First-principles data

Calculations on Ag substituting for Pt in L11 PtCu (R-3m) (25% Ag) with DFT (r2SCAN) yield a density of states within about 0.4 eV of the Fermi energy of 0.425 states/eV per atom.
In the lab, Pd (fcc, Fm-3m) shows a mean surface energy of 2.1 J/m². Calculations on Pd (001) (3.9 Å film) with PET-OMAD-S (machine-learned potential) yield a surface energy of 1.77 J/m².
Calculations on L12 FePd3 (111) (Pm-3m) (6.6 Å film) with DFT-PBEsol yield a WF of 5.12 eV.
Calculations on LaY3Al4O12 (Im-3m) with DFT (LDA) yield a calculated Eg of 2.82 eV.
Calculations on a nanosheet of Bi6TeS5Se3 with hybrid DFT (HSE06) yield a calculated Eg of 1.55 eV.
Calculations on a nanosheet of Hg2AsI (R3m) (1 layer) with PBE+D3(BJ) yield a density of states within about 0.2 eV of the Fermi energy of 0.071 states/eV per atom.
With DFT-PBEsol, we obtain for chalcopyrite-type ZnSiP2 (110) (5.7 Å film) an E_vac − E_VBM of 5.51 eV.
Calculations on ZrS2 (P21/c) with DFT-PBEsol yield a cell volume per atom of 19.8 Å^3/atom.